DFT results

formula; symmetry; case; functional; BEEF-vdW formation energy [eV atom⁻¹]; σ(ΔEf) over the BEEF-vdW ensemble [eV atom⁻¹]; uncertainty in the energy above the competing-phase mixture [meV/atom]; share of ensemble functionals that energetically favor it over the mixture of competing phases [%]
Li2H; R-3m; compare: mixture; BEEF-vdW; -0.234; 0.095; 9; 0.00